Q: What does DFT-PBEsol give for NbTa3Co7Cu [P3m1]?
A: The volume is 12.3 Å³ per atom.

Task: estimate the DFT-PBEsol result for Nb1 P2 Si2 Zr1 [P4mm].
Answer: lowest optical phonon at the zone centre (negative if imaginary) 118.5 cm⁻¹